DFT results

Calculations on the (021) surface plane of Cr2O(PO4) (C2/c) with r²SCAN+U+rVV10 (remark: may be polar) yield a specific surface energy of 1.4 J m-2.
Calculations on the (01-15) surface plane of Zn2FeCr3O8 (R-3m) with r²SCAN (remark: may be polar) yield a specific surface energy of 1.6 J m-2.
Calculations on the (01-11) surface plane of Au2Ga2Sb (P-3m1) with r²SCAN yield a specific surface energy of 0.3 J m-2.
With r²SCAN, we obtain for the (210) surface plane of TaNb3 (Fm-3m) a specific surface energy of 2.5 J m-2.
With r²SCAN, we obtain for the (010) surface plane of Ca23CuHf4O32 (Cm) (remark: perhaps lowered by a distortion) a specific surface energy of 1.5 J m-2.
Calculations on the (30-31) surface of CaNi6Si4 (P-6m2) (no spin) with r²SCAN yield a specific surface energy of 1.7 J m-2.
Calculations on the (110) surface plane of InAlSe2 (I4/mcm) with r²SCAN+rVV10 yield a specific surface energy of 0.3 J m-2.
Calculations on the (121) surface plane of Magnéli phase V5O9 (P-1) with r²SCAN+U yield a specific surface energy of 0.9 J m-2.